r2SCAN run on diamond (carbon), substitutional cerium impurity (CeC), defect charge of +2 finished: minimum cerium–carbon separation r_min = 1.86 Å, spring constant for stretching between cerium and the closest carbon atom = 28.5 eV/Å², Ce–C distance (2nd to 4th nearest C atoms) = 2.02 Å, radial force constant k_r between Ce and each of the 2nd to 4th closest neighbouring C atoms = 21.9 eV/Å²